Simulation summary

[TM] CdZn3S3Se (space group Pma2), In substituting for Cd, 1 in 4: calculated largest gap near E_F = 1.491 eV, calculated energy of the lowest unoccupied state relative to the highest occupied state = 0.000 eV
[r²SCAN] Cu2ZnSiSe4 (space group Pmn21), Ge substituting for Cu, 1 in 8: calculated energy of the lowest unoccupied state relative to the highest occupied state = 0.000 eV
[vdW-DF2] monoclinic BaCO₃ (space group P2₁/m), neutral oxygen-site vacancy (site 1 of 2), vs. pure elements, 40 atoms/cell (remark: doubtful: it includes the strain energy of another functional's geometry): defect formation enthalpy ΔH_f = 4.49 eV
[GGA-PBEsol] MgCrF6 (space group R-3), Fe substituting for Cr, 1 in 4: ΔE_sub = 2.89 eV
[HSE12s] Ce₂Ru₂Al intermetallic, (010)-oriented film, approximately 10 Å thick: vacuum work function = 2.58 eV
[GGA-PBEsol] CaAg₃Ga₂ intermetallic (space group P6/mmm), neutral antisite gallium on the silver sublattice, cell size N_atoms = 36: density of states N(E) averaged over approximately E_F ± 0.4 eV = 0.391 states/eV per atom
[r²SCAN] palladium nickel phosphide PdNi₂P (space group Cmcm), (001) surface plane, film thickness 9.7 Å: vacuum work function = 4.20 eV
[mBEEF] cesium rubidium bromide CsRb₄Br₅ (space group I4/mmm), (110) surface plane, film thickness 3.5 Å (remark: doubtful: it includes the strain energy of another functional's geometry): surface formation energy = 0.14 J/m^2
[GGA-PBEsol] zirconium tungsten oxide ZrW₄O₁₂ (space group I4/mmm), molybdenum replacing tungsten, 1 in every 8 substituted: ΔE_sub = 0.21 eV
[optB88-vdW] Cu₃Ga₃Se₂Te₄ (space group Cc), neutral gallium-site vacancy (next to 3 Se and 1 Te), vs. pure elements, 24 atoms/cell (remark: doubtful: it includes the strain energy of another functional's geometry): defect formation enthalpy ΔH_f = 1.77 eV
[HLE17] lithium lanthanum iron oxide LiLa₂FeO₆ (space group R3̄) (remark: not the ground state): max. atomic spin moment m_s = 2.657 Bohr magnetons
[GGA-PBEsol] Pt₄Ni₃Al₂ intermetallic (space group C2/m), cobalt replacing platinum (next to 4 Al, 4 Ni and 4 Pt), 1 in every 16 substituted: ΔE_sub = 0.79 eV
[rVV10] Sb3Se4 (space group R-3m), sheet, 1 layer: energy of cleavage = 0.40 J/m^2
[r2SCAN+SOC] titanium tungsten molybdenum sulfide Ti₂WMoS₈ (space group Pmm2), neutral antisite molybdenum on the titanium sublattice (site 1 of 2), cell size N_atoms = 24: density of states N(E) averaged over approximately E_F ± 0.4 eV = 0.467 states/eV per atom
[HSE12s] titanium indium antimonide Ti₅In₂Sb (space group I4/mmm), (100) surface plane, film thickness 4.1 Å (remark: doubtful: it includes the strain energy of another functional's geometry): surface formation energy = 1.55 J/m^2
[GGA-PBEsol] Zr₄C₂SbS (112̄0) (space group P6̄m2), film thickness 6.8 Å: surface formation energy = 2.15 J/m^2
[r²SCAN] Si₄C₃Ge (space group Amm2): length of lattice vector a = 3.202 angstrom, unit-cell parameter b = 6.669 angstrom, cell parameter along the c axis = 9.442 angstrom
[r2SCAN+D3(BJ)-ATM] potassium cadmium fluoride KCd₂F₅ (space group Immm), (100) surface plane, film thickness 3.5 Å: calculated energy band gap = 4.33 eV
[GGA-PBEsol] K₂H₆CoP₂O₈ (space group C2/m): calculated energy of the lowest unoccupied state relative to the highest occupied state = 0.344 eV
[r²SCAN] La₂Rh₄AgSn₃ intermetallic (space group C222): density of states N(E) averaged over approximately E_F ± 0.4 eV = 0.554 states/eV per atom
[PBEsol+U] CaScCuS3 (space group Cmcm), Y substituting for Sc, 1 in 6: calculated largest gap near E_F = 1.075 eV, calculated energy of the lowest unoccupied state relative to the highest occupied state = 1.075 eV
[HSE] orthorhombic Ba₂SiO₄ (space group Pnma), rubidium replacing barium (7-fold site), 1 in every 8 substituted: calculated largest gap near E_F = 5.718 eV, calculated energy of the lowest unoccupied state relative to the highest occupied state = 0.224 eV, net spin magnetic moment per cell = 1 Bohr magnetons, max. atomic spin moment m_s = 0.348 Bohr magnetons
[SevenNet-l3i5 (machine-learned potential)] SrAgO2 (space group C2/m): formation energy = -1.48 eV/atom
[mBEEF] CaYAgCu intermetallic (space group F4̄3m), neutral calcium-site vacancy, cell size N_atoms = 32: density of states N(E) averaged over approximately E_F ± 0.4 eV = 0.719 states/eV per atom
[HSE] sodium fluoride NaF₃ (space group R3̄m), (112̄0) surface plane, film thickness 5.6 Å: mean nearest-neighbour (NN) spacing = 1.821 angstrom, slab thickness d between the centres of the outermost atoms = 3.615 angstrom, minimum interatomic distance = 1.667 angstrom
[r²SCAN] manganese tungsten oxide MnWO₄ (space group P1̄): length of lattice vector a = 4.708 angstrom, unit-cell parameter b = 5.572 angstrom, cell parameter along the c axis = 5.606 angstrom
[HSE] B24C5As (space group Cm), far pair (remark: doubtful: it includes the strain energy of another functional's geometry): energy change ΔE on forming the pair from isolated defects = -0.532 eV
[r²SCAN] Ir₅Pd intermetallic (space group P3̄m1): density of states N(E) averaged over approximately E_F ± 0.4 eV = 1.013 states/eV per atom
[MVS] corundum-type Ti₂O₃ (112̄0) (space group R3̄c), film thickness 10.1 Å: conduction band minimum below the vacuum level = 3.65 eV
[GGA-PBEsol] Ti₂NbAl₅ intermetallic (space group I4/mmm), (100) surface plane, film thickness 3.9 Å: surface formation energy = 1.94 J/m^2
[LDA+U] KLi2NiO2 (space group I4/mmm): calculated energy band gap = 0.00 eV
[GGA-PBEsol] TiRh₇ intermetallic (space group Fm3̄m), neutral titanium-site vacancy, cell size N_atoms = 32: density of states N(E) averaged over approximately E_F ± 0.4 eV = 1.037 states/eV per atom